Simulation summary

Crystal & Symmetry & System & Functional & Result & experiment \\
\hline
B2 ScRh & - & - & LDA & longitudinal speed of sound in a polycrystal 5.583 km/s; transverse speed of sound in a polycrystal 2.724 km/s; elastic Debye temperature 364.1 K & Debye temperature = 409 K (CsCl type, calorimetric, extrapolated to 0 K) \\
monoclinic HfZrS2Se2 & No. 5 & C2 ordering, 50% unlike pairs & r²SCAN & energy relative to the C2 order with 67% unlike pairs 0.245 meV/atom & - \\